RPBE at r2SCAN's lattice run on ferroelectric orthorhombic hafnium(IV) oxide, O–Si complex (Oᵢ–Si_Hf), defect charge +1, C1 point symmetry finished: bond length O-O (at the defect) = 1.361 Å, mean distance from Si to 3 O neighbours (for the defect's Si) = 1.777 Å
r2SCAN with a full core hole run on amorphous mixed oxide of indium, gallium and zinc in the atomic proportions 2:1:3, O atom (of those within 4 Å) whose 1s level changes most at an O vacancy (charge +2) (remark: such values missed their lab check; a learned potential made the glass; some sites include a lasting rearrangement of the glass) finished: scatter (1σ) of the shift of the centroid of the O K-edge absorption (over 30 sites) = 0.29 eV, shift of the centroid of the O K-edge absorption (relative to the same atom without the defect, mean over the 3 sites where it's bonded to 3 In and 1 Zn) = -0.25 eV, shift of the centroid of the O K-edge absorption (relative to the same atom without the defect, mean over the 5 sites where it's bonded to 1 In, 1 Ga and 2 Zn) = -0.07 eV, shift of the centroid of the O K-edge absorption (relative to the same atom without the defect, mean over the 7 sites where it's bonded to 1 In and 3 Zn) = 0.06 eV
rev-vdW-DF2 run on tmm adsorbed on Al/Ru-terminated RuAl(110), tmm: trimethylenemethane finished: shortest bond from adsorbate C to surface Ru = 2.13 Å, longest C-C bond length within the adsorbate = 1.48 Å
RPBE run on tin diffusion along the CSL heterointerface of Cu(111) and O-terminated low-quartz SiO₂(0001), periodic interface cell with 4:1 surface cells, 0° between the lattices, SiO₂ strain 2.8% × 2.8% (remark: the same calculation in r2SCAN missed its lab check; an idealized interface) finished: migration barrier of the pair of substitutional Sn and a vacancy on Cu sites (along [-101]) = 1.18 eV, migration barrier of the pair of substitutional Sn and a vacancy on Cu sites (along [1-21]) = 1.18 eV, migration barrier of the Sn interstitial or interstitialcy (along [-101]) = 1.21 eV, migration barrier of the Sn interstitial or interstitialcy (along [1-21]) = 1.21 eV
r2SCAN on HSE06 geometries run on β-Si3N4 (P63/m), Hf on Si's site next to Si on N's site, charge -2, spin 1/2, on the N site with 3 Si at a mean 1.74 Å, about C1 symmetry, nucleus: N with 3 Si at 1.70 to 1.81 Å, 4.16 Å from the atom with the most spin (remark: in a test radical the isotropic part was over 25% off the all-electron value) finished: isotropic ¹⁴N hyperfine coupling a = 21.5 MHz, axial ¹⁴N hyperfine coupling b (A∥ = a + 2b) = 2.22 MHz
HSE06 hybrid DFT run on ordered Ga₀.₅Al₀.₅Sb (P4̄m2), Mg on the Ga site, ordered phase of the alloy (remark: not checked against measurements) finished: highest stable charge = 0.00 e, lowest stable charge = -1 e
PBE0-D3(BJ)//ωB97X-D3(BJ) run on post-reaction complex of the gas-phase protolysis PtF₆ + (CH₃)₂NNH₂ → Pt(CH₃N(CH₃)NH)F₅ + HF, S = 1 (remark: not checked against measurements; strong spin-orbit coupling is left out) finished: enthalpy at 298 K relative to the separated reactants = -385.7 kJ/mol
r2SCAN meta-GGA run on m-zirconium(IV) oxide, Nb–Hf complex (Nb_Zr–Hf_Zr), charge state +1 finished: Bader charge of O (one atom 0.9 Å from the defect's centre) = -1.34 e, Bader charge of O (one atom 2.1 Å from the defect's centre) = -1.23 e, Bader charge of O (one atom 2.2 Å from the defect's centre) = -1.30 e, Bader charge of O (one atom 2.4 Å from the defect's centre) = -1.26 e, Bader charge of O (one atom 2.7 Å from the defect's centre) = -1.30 e, Bader charge of O (mean over 3 atoms 2.9 Å from the defect's centre) = -1.34 e
r2SCAN+rVV10 run on Si₀.₅Ge₀.₅(100)(2×1) with two H per dimer (one on each atom), etch step Cl2(g) → Cl (on a further Ge) + Cl (on a further Si), with the surface's Si-Ge parted (the first reaction of Cl2 near the Ge-Si back bond of (*Ge)(*Si)(*SiH)GeH), at a site with one Ge that starts bonded to H at 1.54, Si at 2.40, Si at 2.46 and Ge at 2.44 Å, 1.22 nm² cell (remark: not checked against measurements; one random arrangement of the alloy) finished: adsorption energy before reaction (negative if bound) = -0.30 eV, reaction energy (from the separated reactants to the product) = -3.19 eV
DFT (PBEsol) run on t-phase HfO₂ (space group P42/nmc) with 6.25 cation% Mg and 12.5 cation% Nb, relaxed lattice parameters and positions (zero stress), one Hf₂₆Nb₄Mg₂O₆₄ SQS, no configurational averaging (remark: not checked against measurements; the tetragonal cell is distorted, and is tetragonal only on average; the cell is held, and may deform if free) finished: mean optical permittivity = 5.31
LAK with a full core hole on r2SCAN geometries run on amorphous In-Zn mixed oxide with a molar In-to-Zn ratio of 1:2, O atom (of a hydroxyl; neighbours Zn at 2.07 Å (which has 5 O), Zn at 2.13 Å (4 O), In at 2.36 Å (6 O); H at 0.968 Å; 0.97 Å from the defect) at interstitial H (charge +1; as a hydroxyl; nearest metals Zn at 2.5 Å, Zn at 2.5 Å, Zn at 2.7 Å, Zn at 2.7 Å and In at 2.8 Å), 1 eV smearing, energy calibration from the experimental ZnO peak position (remark: such values missed their lab check; a learned potential made the glass) finished: onset of the O K-edge absorption (where the cross-section reaches 0.25 Mb) = 533.06 eV, centroid of the O K-edge absorption (over 528 to 548 eV) = 539.28 eV, peak energy of the O K-edge absorption (1st of 4 peaks) = 535.0 eV, peak energy of the O K-edge absorption (2nd of 4 peaks) = 537.5 eV, peak energy of the O K-edge absorption (3rd of 4 peaks) = 540.0 eV, peak energy of the O K-edge absorption (4th of 4 peaks) = 546.7 eV
r2SCAN + one-dimensional multiphonon theory with HSE06 coupling run on CuAu-I ordered In₀.₅Ga₀.₅As, Rh on the Ga site, total spin moment of 1 μB in the +1 charge state and 2 μB in the 0 charge state (remark: the spin is unsure; other routes probably dominate; depends on where the coupling is taken; such values missed their lab check badly, and real capture can be far faster) finished: direct multiphonon capture cross-section at 300 K (electron capture at charge +1) = 9.1e-21 cm²